DFT results

Crystal  Space group  Method  Remark  Energy of mixing ΔE_mix (reference states: CuGa5O8 and CuAl5O8, both in space group F-43m) [meV per atom]
CuAl2Ga3O8  R3m  HSE  doubtful: it includes the strain energy of another functional's geometry  35.79